Simulation summary

FePdPt2 (P4/mmm), at the lattice parameters of FePdNi2 by LDA (VWN) => net magnetization 0.87 μ_B/atom
Al2NP (P3m1) by DFT (PBE) => mass density 2.690 g/cm³, mean NN distance 2.038 Å, length of lattice vector a 3.487 Å, lattice parameter c 5.801 Å, average distance from the Al site to its first coordination shell 2.100 Å
Ag3Cu4Al3 (P3m1), +3% (0001) biaxial strain by r2SCAN meta-GGA => lattice strain Δd/d_0 of the (0001) planes -2.563 %
SrCaRu2O6 (Amm2), ε_[010] = -1%, uniaxial by DFT (PBEsol) => calculated energy gap 0.00 eV
CrMoC (P3m1) by DFT (PBEsol) => DOS near E_F (about ±0.2 eV) 0.664 states/eV per atom, mean Fermi velocity ⟨v_F⟩ 4.214 10⁵ m/s
ScVGa2 (Pmmm) by MACE-MPA-0 (machine-learned potential) => Voigt–Reuss–Hill shear modulus 49.89 GPa, Young's modulus (Voigt–Reuss–Hill average) 126.6 GPa, Poisson's ratio (Voigt–Reuss–Hill average) 0.269, speed of sound (longitudinal, polycrystalline) 5.131 km s⁻¹, polycrystalline transverse sound velocity 2.884 km s⁻¹, Debye temperature from elastic wave velocities 376.9 K
Ta5TiC3Si3 (Cm) by PW91 (remark: doubtful: it includes the strain energy of another functional's geometry) => formation energy -0.40 eV per atom
HfZrGe2O8 (I-4) by DFT (PBE) (remark: doubtful) => hole effective mass (harmonic mean over directions) 1.415 m_0
PbZnO2 (P4mm), +2.4% strain along the [110] axis, no transverse cell relaxation by DFT-LDA (remark: doubtful) => electron effective mass 0.75 m_0
ScAlN2 (P-6m2) by rSCAN => hole effective mass (harmonic mean over directions) 0.398 m_0
RhCo (Imma) by MACE-MPA-0 (machine-learned potential) => bulk elastic modulus 222 GPa
Pd2Ge (P63/mmc), pressurized to 3 GPa by DFT (PBE) => cell volume per atom 15.0 Å³/atom